| Crystal | Symmetry | Case | Method | Remark | Result |
|---|---|---|---|---|---|
| CdZnGe2O6 | R3 | - | HSE06@PBE | - | calculated band gap 3.66 eV |
| BHfRu | P-62m | - | DFT (r2SCAN) | - | calculated band gap 0.00 eV |
| Ir2PtCuAl8 | C222 | -1.2% uniaxial strain along [001] | DFT-PBEsol | - | volume 15.5 Å³/atom |
| NbO8Ti3 | Pmm2 | - | MACE-MPA-0 (machine-learned potential) | without LO-TO splitting | highest zone-center phonon 799 cm-1 |
| TaMoS4 | P-6m2 | - | PBE+D3(BJ) | - | lattice constant a 3.227 Å; lattice constant c 12.00 Å; density 6.217 g/cm³; mean distance to the nearest neighbour 2.433 Å |
| ordered Si0.5Ge2.5N4 | Pm | - | DFT-PBEsol | - | lowest optical phonon at the zone centre (negative if imaginary) 108.0 cm⁻¹ |
| Cd3GeIn2O8 | Cm | -1.5% biaxial strain parallel to (001), zero out-of-plane strain | PBE+D3 | - | calculated smallest direct gap 0.637 eV |
| As3Ga3In2N2 | Imm2 | under uniaxial strain of -1% in the [100] direction | PET-MAD-S 1.6 (machine-learned potential) | - | energy relative to the unstrained cell 0.724 meV/atom; uniaxial stress, positive in tension -1.198 GPa |